Simulation summary

According to r²SCAN, LiCuGa₂Se₃S [P1] has a CBM effective mass of 0.18 mₑ. According to rVV10, ordered AsSbS₁.₅Se₁.₅ [R3m] has a CBM effective mass of 0.25 mₑ. At the HISS level, SrAl₂S₄ [I422] shows a CBM effective mass of 0.53 mₑ. At the r²SCAN level, Li3Lu2ScSe6 [P-31m] shows a CBM effective mass of 0.62 mₑ. According to vdW-DF3-opt1, CsMg₄Bi₃ [P4/mmm] (remark: doubtful) has a CBM effective mass of 0.34 mₑ. At the N12 level, LuAuO₂ [P6₃/mmc] shows a CBM effective mass of 0.64 mₑ. According to AM05, Mg₂SiTe₄ [I4̄2m] has a CBM effective mass of 0.67 mₑ. At the GGA-PBEsol level, ordered Cd₀.₄Zn₀.₆Te [I4̄m2] shows a CBM effective mass of 0.07 mₑ. At the r²SCAN level, Mg₂Zn₄S₂TeSe₃ [C2] shows a CBM effective mass of 0.18 mₑ. At the r²SCAN level, LuZnAsO [P4/nmm] shows a CBM effective mass of 0.28 mₑ. At the GGA-PBEsol level, ScZn₃InO₆ [R3m] shows a CBM effective mass of 0.26 mₑ. According to MS2, CaMoS4 [I41/a] has a CBM effective mass of 0.92 mₑ.